Calculated properties

orthorhombic perovskite YGaO3, O vacancy, 8d site (0.2, 0.55, 0.7), growth conditions most favorable to the defect; r²SCAN with HSE06 band edges (remark: further charges may be stable); formation energy with the Fermi level at midgap 1.00 eV
AlPS4 in P-42c, interstitial S, in the growth that favours it most; r²SCAN+rVV10 with HSE06 band edges; formation energy with the Fermi level at midgap 0.76 eV